Calculated properties

Formula, Space group, Method, Remark, Result
NiO2F2, #2, r²SCAN+rVV10, doubtful, direction-averaged hole mass mh (harmonic mean) 3.950 m₀
Mo3S3SeTe2, #8, TASK, -, direction-averaged hole mass mh (harmonic mean) 0.933 m₀
Cs2TeS2, Cmc21, DFT (PBEsol), -, direction-averaged hole mass mh (harmonic mean) 1.339 m₀; Voigt–Reuss–Hill shear modulus 9.71 GPa; Young's modulus (Voigt–Reuss–Hill average) 24.19 GPa; highest Gamma-point phonon wavenumber of the calculated cell 324.5 1/cm; isotropic Poisson ratio (VRH) 0.245; longitudinal sound velocity vl (polycrystalline) 2.542 km/s
AuC2N3, #63, rVV10, doubtful, direction-averaged hole mass mh (harmonic mean) 0.908 m₀
BeCu2GeSeS3, Cm, r2SCAN meta-GGA, -, direction-averaged hole mass mh (harmonic mean) 0.402 m₀; highest Gamma-point phonon wavenumber of the calculated cell 537.1 1/cm; excess enthalpy over a mechanical mixture of I-42m BeCu2GeS4 and I-42m BeCu2GeSe4 4.819 meV per atom
Mg2CdZnO4, #38, HLE16, doubtful, direction-averaged hole mass mh (harmonic mean) 1.626 m₀
CsKHgTe, #216, mBJ, -, direction-averaged hole mass mh (harmonic mean) 1.038 m₀
Na2MgSnBr6, #146, DFT (PBEsol), -, direction-averaged hole mass mh (harmonic mean) 2.971 m₀; Voigt–Reuss–Hill shear modulus 9.22 GPa; Young's modulus (Voigt–Reuss–Hill average) 24.60 GPa; elastic stiffness constant C11 35.79 GPa; elastic stiffness constant C12 18.40 GPa